DFT results

Task: estimate the r²SCAN result for MnIrO₄ (Cmmm).
Answer: rigidity modulus 79 GPa and modulus of elasticity in tension 213 GPa

Task: estimate the r²SCAN result for stannite Cu₂ZnSnS₄.
Answer: rigidity modulus 32 GPa and modulus of elasticity in tension 84 GPa

Q: What does r²SCAN give for Nb₃B₂ (P4/mbm)?
A: The rigidity modulus is 178 GPa and the modulus of elasticity in tension is 429 GPa.

Q: What does r2SCAN+rVV10 give for AgHg₂InTe₄ (I4̄2m)?
A: The rigidity modulus is 13 GPa and the modulus of elasticity in tension is 36 GPa.